Computed values

1. Rh5Sn3 (Cmmm, no. 65): r2SCAN density of states within about 0.4 eV of the Fermi level 0.502 states/eV per atom
2. Ca3Pt2Ga4 (C2/m, no. 12): HSE06 density of states within about 0.4 eV of the Fermi level 0.397 states/eV per atom